First-principles data

Sc₁₀SnSiSe₈ (P4/m, No. 83) by WC (remark: doubtful: it includes the strain energy of another functional's geometry) => mixing energy relative to Sc₅SnSe₄ and Sc₅SiSe₄ in the I4/m structure 0.655 meV/atom